CSiTiV (P-3m1) by r2SCAN -> lattice constant a 2.997 Å, lattice constant c 12.35 Å, density 4.804 g/cm³, mean distance to the nearest neighbour 2.191 Å, shortest distance from V to its first shell of neighbours 2.041 Å, longest distance from V to its first shell of neighbours 2.041 Å